First-principles data

[DFT-PBEsol] hydroxylated monoclinic HfO2(-111), with 2.3 terminal OH and 2.3 bridging OH per nm², band of the Mo-O stretch of O bonded to Hf and Mo (one mode per cell) at the reacting site after the step O-MoF5* + H2O → O-MoF4(OH)* + HF (earlier: MoF6 binds at O-H and loses F as HF), 1.3 nm² cell (remark: not checked against measurements; other bonds also changed, which the equation doesn't show; the product may have lower forms): IR intensity per cell from the dynamic dipole normal to the surface = 0.2 km/mol
[DFT-PBEsol] Mo(110) with no preadsorbed species, band of the antisymmetric C-H stretch of CH2 bonded to C and Zn (mixed with the antisymmetric C-H stretch of CH3 bonded to C; one mode per cell) at the reacting site after the step ZnEt2 → ZnEt* + Et*, 1.1 nm² cell (remark: such values missed their lab check in r2SCAN+rVV10; the product may have lower forms): harmonic vibrational wavenumber ν̃ = 2991 cm^-1
[r²SCAN (VASP)] carborundum (P6₃mc, hexagonal), O occupying the Si lattice site at a (4,4)-type quadruple Shockley fault lying in the (0001) plane, 4H polytype, Zhdanov numbers counted towards the Si face, charge 0: relaxation volume Ω_rel in the bulk-like region distant from the fault = -0.1 Å^3
[PBEsol ΔSCF on r²SCAN+rVV10 geometries] hydroxylated α-cristobalite SiO₂(101) (single silanols, 4.9 OH/nm²), surface O atom (bonded to Si, and to Sb of the adsorbate; 0.4 Å below the adsorbate-free surface's top heavy atom) beside the adsorbed product of the step O-H* + SbI3 → O-SbI2* + HI, coverage 0.61 per nm² (remark: its lab check passed, but had no case like this; the product may have lower forms; less sure, as electrons probably drifted into a level that the hole pulls down): BE(O 1s) relative to E_vac of the surface prior to adsorption (single-line experimental calibration) = 537.01 eV, O 1s chemical shift referenced to the substrate's own O 1s line = -0.93 eV
[r²SCAN+rVV10] bare Ru(0001), band of the antisymmetric Ru-C stretch of CH2 bonded to three Ru (mixed with the twist of CH2 bonded to three Ru; the higher in wavenumber of 2 such; one mode per cell) at the reacting site after the step Me* → CH2* + H* (earlier: Me is adsorbed alone), 1.0 nm² cell (remark: not checked against measurements; the product may have lower forms): IR intensity per cell from the dynamic dipole normal to the surface = 0.0 km/mol
[ωB97M-V/C-PCM//B3LYP-D4] the aqueous cleavage of the Si-O bond of Si(OH)-O at a corner of the cube Si8O12, whose other corners bear H (a cluster model of SiO2) by acid hydrolysis with H3O⁺, 3 further explicit waters, etchant at 1 mol/L, associative path (remark: this method missed its lab check; in ωB97M-V/SMD it lies below a neighboring minimum, so is no barrier from that side; probably too high, as the hydronium must stay beside the bond): ΔG(TS2, 2 H transfers) vs. separated reactants at 25 °C = 97.6 kJ mol⁻¹
[DFT-r2SCAN] amorphous Ga₂O₃, 13 non-hydroxyl O atoms (those within 4 Å of the defect) at interstitial H (charge +1; as a hydroxyl; nearest metals Ga at 2.5 Å, Ga at 2.5 Å, Ga at 2.8 Å, Ga at 2.9 Å and Ga at 3.2 Å) (remark: not checked against measurements; a learned potential made the glass; includes a lasting rearrangement of the glass; without the cell's charged background, about 0.2 eV higher per unit of positive charge): mean O 1s ΔBE (initial state, same atoms, defective minus defect-free) = 0.08 eV
[harmonic transition-state theory on optB88-vdW//rev-vdW-DF2] the reaction Ir(cyclo[CH2CHCHCHCHCH])* → Ir* + cyclo[CH2CHCHCHCHCH]* on Ir(100) (remark: the same calculation in rev-vdW-DF2 missed its lab check on barriers; an earlier saddle may be higher): log10 k_fwd (s⁻¹) at 200 °C = 4.7, log10 k_fwd (s⁻¹) at 300 °C = 5.9, log10 k_fwd (s⁻¹) at 400 °C = 6.8, log10 k_b (s⁻¹ per site, unit coverages) at 300 °C = 1.2
[DD-r²SCAN] ordered Hf₀.₅Zr₀.₅O₂ (Pc, monoclinic), defect pair of substitutional scandium on the hafnium site and substitutional scandium on the hafnium site (Sc_Hf–Sc_Hf), an ordered alloy, in its lowest form at each charge (remark: the pair may not be bound; not checked against measurements): ΔV_rel (q = -2, E_F = E_V) = 2.4 Å^3, relaxation volume ΔV_rel of the -2 charge state, Fermi energy at the conduction band edge = -1.9 Å^3, gradient of formation energy against tensile biaxial strain, (001) plane, charge -2, p-type limit (E_F at VBM) = -18 meV/%, formation energy change per unit tensile strain under [100] uniaxial stress, q = -2, E_F at the valence band maximum = 42 meV/%
[HSE06-D3(BJ)//r²SCAN+rVV10] δ-ZnCl₂(100) surface, reaction Zn* + Cl* + HI(g) → ZnI* + HCl(g) at a top Zn atom (originally bonded to 4 Cl), 1.82 nm² cell (remark: not checked against measurements): reaction energy of the ligand's uptake = -0.36 eV
[DFT-r2SCAN] Bi at the Σ7 (111) twist grain boundary in fcc Cu, most stable site, one solute atom per 1.16 nm²: shortest Bi-Cu distance from the solute = 2.50 Å, net Bader charge of the Bi solute = 0.18 e, volume of the Voronoi polyhedron around the Bi solute = 14.3 Å^3
[ωB97M-V/SMD//B3LYP-D4] the third transition state in the aqueous cleavage of the Si-O bond of Si(OSiH3)3-OSiH3 (a cluster model of SiO2) by two HF, 3 further explicit waters, etchant at 1 mol/L, its parts already together, associative path; at this point: Si-O breaks: Si-O Wiberg bond order (bond to the leaving group) = 0.23, net atomic charge of the silicon centre from intrinsic atomic orbitals = 1.93 e, intrinsic atomic orbital (IAO) charge of the departing oxygen = -0.86 e